Computed values

[HSE06 ΔSCF on r2SCAN geometries] zinc-blende GaP (F-43m), vacancy of Ga next to interstitial H, charge -2, atom: P with 3 Ga at 2.31 to 2.32 Å, 2.2 Å from the defect (remark: such values missed their lab check, which had only other elements; one k-point can split like atoms by about 0.3 eV): change in phosphorus 2p binding energy from its perfect-crystal value = -1.40 eV